Calculated properties

r²SCAN+rVV10 gives an unsupported r-HfO2(111) film (R3, 5 cation layers) (indexed on a 5.1 × 5.1 × 5.1 Å cell, in-plane lattice relaxed, with areas as cut, bare, faces named by its polarization as cut) (remark: not checked against measurements; the film left that phase as it relaxed, and what it became depends on the search) a cation layer 1 effective coordination number (layers numbered from the +P face) of 5.7, a cation layer 2 effective coordination number (layers numbered from the +P face) of 6.7, a cation layer 3 effective coordination number (layers numbered from the +P face) of 6.6, a cation layer 4 effective coordination number (layers numbered from the +P face) of 6.7 and a cation layer 5 effective coordination number (layers numbered from the +P face) of 5.7.
r²SCAN+rVV10 predicts that a polar o-phase (Pca21) ZrO2 (010) film with 6 layers of metal ions and vacuum on both sides (c as the polar axis, biaxial strain of +3%, no adsorbates) (remark: not checked against measurements; it may have no barrier to the lower form; only metastable) has an ECN of cation layer 1 from each surface, averaged over the two sides of 5.1, an ECN of cation layer 2 from each surface, averaged over the two sides of 6.7 and an ECN of cation layer 3 from each surface, averaged over the two sides of 6.7.
r²SCAN+rVV10 predicts that a freestanding (010)-oriented monoclinic Hf0.5Zr0.5O2 (P21/c) thin film with a thickness of 6 cation layers (Hf and Zr occupying alternate planes, O adatoms in a peroxide configuration, 2 per side per 27 Å² surface cell) (remark: not checked against measurements) has an ECN of cation layer 1 from each surface, averaged over the two sides of 7.95, an ECN of cation layer 2 from each surface, averaged over the two sides of 6.8 and an ECN of cation layer 3 from each surface, averaged over the two sides of 6.7.